Simulation summary

We ran DFT (PBEsol) on rutile stannic oxide (+2.4% (001) biaxial strain) and found that its lowest ω<sub>opt</sub>(Γ) (< 0 if imaginary) is 123.3 1/cm.

When rutile NiF2 (P42/mnm) (-1.6% biaxial strain in the (001) plane) is calculated with r2SCAN meta-GGA, the hole effective mass m<sub>h</sub>* harmonically averaged over directions is 5.849 m_e, the highest spin moment of any atom is 1.698 Bohr magnetons, the strain-induced change in total energy is 3.317 meV/atom and the average in-plane stress (tensile positive) is -3.061 GPa. Experimentally, unstrained NiF2 (rutile, P42/mnm) has an ordered moment of 2 μB (for Ni).

We ran PET-OMAD-S (machine-learned potential) on PtPdHg<sub>2</sub> (C2/m, monoclinic) and found that its lowest ω<sub>opt</sub>(Γ) (< 0 if imaginary) is 75.41 1/cm.

When CdCu<sub>3</sub>S<sub>4</sub> (P3m1, trigonal) is calculated with WC (remark: doubtful: it includes the strain energy of another functional's geometry), the ΔH<sub>f</sub> is -0.26 eV per atom.

We ran DFT (PBEsol) on NbZr<sub>2</sub>TiO<sub>8</sub> (C222, orthorhombic) (remark: doubtful) and found that its total magnetic moment per atom is 0.04 μ_B/atom.

When Si2As2O (Cmc21) is calculated with DFT (PBEsol), the maximum first-shell O–neighbour separation r<sub>max</sub> is 1.674 Å.

We ran r2SCAN meta-GGA on CrZrCN (R3m, rhombohedral) (remark: not the ground state) and found that its N(E) within ~0.2 eV of E<sub>F</sub> is 0.254 states/eV per atom, its mean carrier speed at the Fermi energy is 4.081 10⁵ m/s, its spin polarization near the Fermi level is 52.93 % and its highest spin moment of any atom is 2.728 Bohr magnetons.

We ran DFT (PBEsol) on 4H-carborundum (P6<sub>3</sub>mc, hexagonal) (P63mc starting geometry (form 1)) and found that its calculated bandgap energy is 2.12 eV. When it is measured, the band gap is 3.3 eV (4H, approximate).